Calculated properties

PET-MAD-S 1.6 (machine-learned potential) run on RbAuF6 (R-3m) finished: B_0 = 18 GPa
PBEsol run on CrMo2Mn6Si3 (C2/m) finished: V/N = 11.4 Å³/atom
vdW-DF2 run on orthorhombic RuMg₂Ca (No. 63) finished: ΔE_f = -0.19 eV atom⁻¹
HSE06+D3 run on C4H4FN3O (P21/c), at 4 GPa finished: maximum first-shell bond length around carbon = 1.412 Å, volume change = -14.66 %
DD-r²SCANH run on monoclinic Ca₂CPNIBr (No. 6) finished: calculated direct gap E_g,dir = 4.573 eV
OFR2 run on tetragonal In₃LiCo₄ (No. 123) finished: electronic DOS in a window of about ±0.2 eV centered on the Fermi energy = 0.618 states/eV per atom, degree of spin polarisation around E_F = -10.38 %, max. atomic spin moment m_s = 1.460 μ_B
AM05 run on B82 InNi₂ finished: electronic DOS in a window of about ±0.2 eV centered on the Fermi energy = 0.691 states/eV per atom
SCAN+rVV10 run on tetragonal Pb₂Pd₂Sr (No. 129) finished: calculated E_g = 0.00 eV
LDA run on C6H6ClN (P21/m) finished: calculated E_g = 3.70 eV
r2SCAN run on monoclinic Cu₄Pt₃Co (No. 12) finished: net magnetic moment μ = 0.26 μ_B/atom
vdW-DF3-opt2 run on tetragonal ordered AuCd₀.₅Zn₀.₅ (No. 123), initial space group Cmmm (remark: doubtful: it includes the strain energy of another functional's geometry) finished: ΔE_f = -0.15 eV atom⁻¹
LDA run on monoclinic PdZr₂Si₂ (No. 12) finished: calculated E_g = 0.00 eV